Simulation summary

| Compound | Case | Functional | Remark | ΔE$_{seg}$, most stable site, referenced to the like site in bulk NiAl (negative for binding) [eV] |
|---|---|---|---|---|
| substitutional Mn on the Ni site of the Σ9(221)[1-10] symmetric tilt grain boundary in CsCl-type NiAl | 1.35 solute atoms/nm² | r²SCAN | not checked against measurements; a lower structure may exist | -0.57 |